Formula; Space group; Case; Method; Remark; Result
aqueous wet-etch step in which HF breaks the Si-Br bond of Si(SiH3)3-Br (a cluster model for silicon previously etched with a halogen); -; 3 further explicit waters, etchant at 1 mol/L, associative path; B3LYP-D4/C-PCM; "this method missed its lab check; rough, as its top isn't a saddle"; ΔG(lower → upper point) at T = 25 °C using the barrier-determining pair from ωB97M-V 31.4 kJ/mol
half-Heusler MgPdSb; F-43m; -; RPBE + Boltzmann transport; the same calculation in r2SCAN missed its lab check; "EMFP at 295 K (ρλ product / phonon-limited resistivity) 9.69 nm; current-weighted mean electron scattering length λ_mfp at 295 K 10.2 nm"
gas-phase dissociative ionization e⁻ + AsH(OMe) → AsH⁺ + OCH3 + 2 e⁻; -; -; r2SCAN-D4//ωB97X-D3(BJ); not checked against measurements; reaction threshold energy from thermochemistry at 0 K 12.44 eV
aqueous conversion of [Hf(C2H4NO2)(OH)4]⁻ (distorted octahedral, singlet, ligand bound by 1 amine N and 1 carboxyl O) to [Hf(C2H4NO2)(OH)4(H2O)]⁻ (pentagonal bipyramidal, singlet, ligand bound by 1 amine N and 1 carboxyl O); -; "balanced by liquid water; ligand, in any protonation state: glycinate"; r2SCAN-D4/SMD//B3LYP-D4 with no outer waters; not checked against measurements; standard Gibbs energy change at 25 °C 23.3 kJ/mol
(010)-oriented monoclinic ZrO2 between two (001)-oriented TiN electrodes with O added at an areal density of 5.5 nm⁻²; -; "O atom (bonded to 2 Ti at 1.93 to 2.07 Å and 1 Zr at 2.13 Å; 2.0 Å into the monoclinic ZrO2(010) from the electrode's outer plane) in a stack"; LAK ΔSCF on r2SCAN geometries; "atoms' shifts narrowly missed their lab check; one small model of the interface; the shift's zero is unsure by a few tenths of an eV"; ΔE_B(O 1s) relative to the m-ZrO2(010) average taken 3–5.5 Å from the metal electrode -0.79 eV
the reaction MoO2Cl2* + H* → MoO2Cl* + HCl* on Mo(110); -; -; RPBE//rev-vdW-DF2; "probably too high; only an estimate, as no saddle converged"; barrier height from the separately adsorbed reactants 2.32 eV
H2O + Si(OH)(GeH3)3 → Si(OH)2(GeH3)2 + GeH4 (in water); -; undissociated molecules at 1 mol/L in pure water, no explicit solvent; ωB97M-V/SMD//B3LYP-D4; checked against only a few measurements; "Gibbs free energy change for the reaction at 25 °C -86.4 kJ/mol; reaction electronic energy -68.3 kJ/mol"
zinc-blende InP; F-43m; Na on In's site, charge -2; HSE06 hybrid DFT; its small supercell probably lowers the symmetry; "on-site force constant of Na along the softest direction 4.2 eV/Å²; on-site force constant of Na along the intermediate principal axis 4.3 eV/Å²; largest eigenvalue of the on-site force-constant matrix of Na 4.3 eV/Å²"
a-Si3N4 with an areal density of 4.3 per nm² for NH2 and 4.3 per nm² for NH; -; "reaction N-H* + MoCl5 → N-MoCl4* + HCl at a full inhibitor layer of butanoic acid (bound by nPrCOOH + NH2* → C4H7O2* + NH3; 4.3 per nm²), less one molecule per cell,, 1.16 nm² cell"; rev-vdW-DF2//r2SCAN+rVV10; "not checked against measurements; its edge-sharing tetrahedra may be unusually reactive; one patch of a glass that a learned potential made; the separated products may be too high; the slab has a lower form"; reaction energy from the separated reactants to the separated products 0.97 eV
gas-phase dissociation Si(CF3)3⁺ (rearranged) → Si(CF3)2 + CF3⁺; -; -; ωB97M-V//ωB97X-D3(BJ); not checked against measurements; 0 K dissociation energy 4.91 eV
S on Se's site in free-standing monolayer 1T-HfSe2; -; -; HSE06 hybrid DFT; not checked against measurements; formation energy when neutral (from α-S and solid Se) -0.34 eV
TiCl2 adsorbed on Si/Ti-terminated Ti5Si3(0001); -; -; optB88-vdW//rev-vdW-DF2; "the same calculation in rev-vdW-DF2 missed its lab check; the program warned about an electronic state; some starts fell apart, so it may be short-lived"; formation energy E_f with respect to solid titanium and gaseous HCl and H2 -4.84 eV
non-crystalline In–Ga–Zn oxide with [In]:[Ga]:[Zn] = 1:1:4; -; Zn atom (bonded to 4 O at 1.86 to 2.03 Å), defect-free, quenched sample 2; r2SCAN with semicore states; "such values missed their lab check; a learned potential made the glass"; ⁶⁷Zn NMR quadrupolar coupling parameter C_Q -22.3 MHz
non-crystalline Ga2O3; -; "Ga atom (neighbours O at 1.81, 1.86, 1.87 and 1.89 Å; nearest metal Ga at 2.93 Å; 4.45 Å from the defect) at an O vacancy (charge +1; the missing O was bonded to 3 Ga; nearest metals Ga at 1.7 Å, Ga at 1.7 Å, Ga at 2.5 Å, Ga at 3.1 Å and Ga at 3.1 Å)"; r2SCAN meta-GGA; "a learned potential made the glass; this form is never the stable one in HSE06"; "integrated s spin density within the atom's PAW sphere 0.003 electrons; p-projected spin density integrated over the atomic PAW sphere 0.002 electrons; on-site d spin population (PAW sphere) 0.000 electrons"
the reaction Ta((CH3)3CN)(N(CH3)2)3(NH2)* → Ta((CH3)3CN)(HN(CH3)2)(N(CH3)2)2(NH)* on N-terminated ε-TaN(10-11); -; -; RPBE//rev-vdW-DF2; -; E_TS − E_IS, with the adsorbed reactant as initial state 1.37 eV
adsorbed NH2 on Si-terminated IrSi(011), with lattice axes ordered b < a < c; -; 1.57 nm² cell; rev-vdW-DF2; the surface itself rearranges; "work function Φ at 13.3 nm⁻² 2.66 eV; q_Bader per adsorbate (average, 13.3 nm⁻²) -0.67 e"
an extra Y atom in amorphous SiO2; -; charge +1, mean over cells; DD-PBE0 on r2SCAN geometries; "the same calculation in r2SCAN missed its lab check; a learned potential made the glass; a lower path may be missing"; E_m for migration 10 Å away from the lowest-energy site 3.78 eV
N on O's site in amorphous In-Ga-Zn oxide (In:Ga:Zn = 1:4:1); -; mean over sites, Fermi level at the conduction band minimum, against ½N2 and ½O2; HSE06 (relaxed in HSE06); "a learned potential made the glass; not checked against measurements, and a related check on crystals missed"; "formation energy of the defect in the +1 charge state 5.74 eV; formation energy of the defect in the 0 charge state 4.63 eV; formation energy of the defect in the -1 charge state 3.53 eV"
α-cristobalite SiO2(101) with 4.9 single silanols per nm²; -; "Br atom (in Br2HHfS; bonded to Hf; one of 2 alike) of the adsorbed product of the step O-HfBr3* + H2S → O-HfBr2(SH)* + HBr (earlier: HfBr4 binds at O-H and loses Br as HBr), coverage 0.61 per nm²"; PBEsol ΔSCF on r2SCAN+rVV10 geometries; "not checked against measurements; the product may have lower forms"; Br 3d5/2 core-level shift (CLS) from the line of Br bound to Hf in gas-phase HfBr4 -1.31 eV
polar orthorhombic (Pca21) ZrO2; -; (001) film at +3% biaxial strain, uniform polarization reversal with oxygen crossing the cation planes, through Pbcm; RPA@r2SCAN on r2SCAN+rVV10 geometries; not checked against measurements; ferroelectric switching energy barrier 149.8 meV per formula unit
Al adatom on Al-terminated θ-CuAl2(211); -; ideal cut, lowest-energy termination; r2SCAN meta-GGA; "not checked against measurements; this ideal face wouldn't be stable in equilibrium"; 300 °C effective formation energy referred to the bulk crystal at stoichiometry 0.14 eV
melt-quenched amorphous InGaZnO4 (quench rate 270 K/ps); -; "O atom (bonded to 2 In and 1 Zn; 2.58 Å from the defect) at interstitial H (charge -1; as H on metal; nearest metals Zn at 1.6 Å, Zn at 1.8 Å, In at 2.7 Å, Zn at 3.2 Å and Zn at 3.6 Å)"; r2SCAN meta-GGA; "not checked against measurements; a learned potential made the glass; the structure isn't a minimum in HSE06; usually not the lowest form at this charge; without the cell's charged background, about 0.2 eV higher per unit of positive charge; with the core hole its sign may differ"; "ΔE_B(O 1s, initial state) with respect to the pristine-film O average -0.55 eV; ΔE_B(O 1s, initial state) with respect to the same site in the defect-free cell -0.68 eV"
a parallel bilayer of SnS2 on GaS midway between AbbA BcA and AbbA CaB stacking; -; sites lettered from the bottom, anions in capitals, strained to a common lattice; rev-vdW-DF2; "not checked against measurements; sensitive to the choice of valence shells"; "total energy with respect to AbbA BcA stacking 15.60 meV per unit cell; d_int (distance between the layers' facing atomic planes) 3.176 Å"
O⁻ production by DEA to gas-phase VO2(OH) with VO(OH) as the neutral fragment; -; -; ωB97M-V//ωB97X-D3(BJ); "not checked against measurements; unsure, as CCSD(T) disagrees"; reaction threshold energy from thermochemistry at 0 K 3.78 eV
4H-SiC; -; yttrium atom occupying a silicon lattice site (YSi), 4H polytype, quasi-cubic (k) Si site, charge -1, no free-carrier scattering, 1e20 defects/cm³, averaged over directions; r2SCAN + T-matrix and Boltzmann transport; "this method missed its lab check on dopants that give free carriers; the defect's scattering is probably a little low"; "lattice thermal conductivity suppression (1 − κ_L/κ_L,0) at 300 K 63 %; increase in thermal resistivity at 300 K 4.0 m K/kW"
stack of α-In2Se3-type Ga2Se3 (fourfold side down), α-In2Se3-type Ga2Se3 (fourfold side up) and α-In2Se3-type Ga2Se3 (fourfold side down) (bottom to top) in AbBcA BaCcB CaAbC stacking; -; sites lettered from the bottom, anions in capitals; DFT-LDA; not checked against measurements; "out-of-plane distance between the interfacial atomic planes of layers 1 and 2 from the bottom 2.976 Å; out-of-plane distance between the interfacial atomic planes of layers 2 and 3 from the bottom 3.097 Å"
first transition state in the aqueous cleavage of the Si-O bond of SiH3-OSiH3 (a cluster model of hydrogen silsesquioxane) by HF with H3O⁺; -; "3 further explicit waters, etchant at 1 mol/L, its parts already together, associative path; at this point: Si-F forms and 2 H transfers"; ωB97M-V/SMD//B3LYP-D4; -; "Si-O WBO (bond to leaving group) 0.54; IAO net charge q(Si) of the central atom 1.00 e; net atomic charge of the leaving O from IAO population analysis -0.99 e; Wiberg index of the developing Si···F bond 0.25"
amorphous In-Ga-Zn oxide (In:Ga:Zn = 2:1:2); -; "Zn atom (bonded to 4 O; 2.78 Å from the defect) at interstitial H (charge -1; as a hydroxyl; nearest metals Ga at 2.3 Å, In at 2.4 Å, Zn at 2.7 Å, In at 2.7 Å and Zn at 2.8 Å)"; HSE06 on r2SCAN geometries; "such values missed their lab check; a learned potential made the glass; it may ionize in a larger cell; metals trap two of the electrons, and in HSE06 such forms are almost never as stable as charge +1"; ⁶⁷Zn NMR quadrupolar coupling parameter C_Q -15.8 MHz
gaseous C2F5Cl; -; name: chloropentafluoroethane; ωB97M-V//ωB97X-D3(BJ); -; "ionisation energy (vertical) 12.85 eV; adiabatic ionisation energy 11.87 eV"
the aqueous cleavage of the Ga-P bond of Ga(OH)2(H2O)-PH2 (a cluster model of GaP) by acid hydrolysis with H3O⁺; -; 6 further explicit waters, etchant at 1 mol/L, hydrolysis; PBE0-D3(BJ)/SMD//B3LYP-D4; "this method missed its lab check; the metal has fewer neighbors than in many solids, so may react far more easily than its film; the metal may hold too few waters; ωB97M-V's barriers on metals are below measured ones"; "ΔG‡ at 25 °C (maximum rise in G from the reactants or any prior minimum) 59.8 kJ/mol; common logarithm of the transition-state theory (TST) rate per bond per second in 1 molar etchant at 25 °C 2.3"
gas-phase reaction Rh(hfac)(CO)2 → Rh(CO)2 + hfac; -; hfac: hexafluoroacetylacetonato; a collision-limit estimate on PBE0-D3(BJ); not checked against measurements; "upper-bound log10 k(p→∞) at 200 °C, with k in s⁻¹ -24.7; upper-bound log10 k(p→∞) at 300 °C, with k in s⁻¹ -16.6; upper-bound log10 k(p→∞) at 400 °C, with k in s⁻¹ -10.8"
one Bi atom on free-standing monolayer 1H-TaS2 with two S vacancies, one in each face and as close as they can be; -; -; rev-vdW-DF2; the same calculation in r2SCAN+rVV10 missed its lab check; "depth of the deepest binding site below the free-atom energy (positive if bound) 3.32 eV; energy at the top of the pass-through barrier, relative to the atom far from the sheet -1.25 eV; energy at the most stable site relative to bulk Bi -0.54 eV; transition-state energy for passing through the sheet, relative to bulk Bi 1.53 eV; energy at the global minimum site vs. adatom on the pristine sheet -0.95 eV; energy relative to an adatom on the pristine sheet at the transition state for passing through 1.12 eV"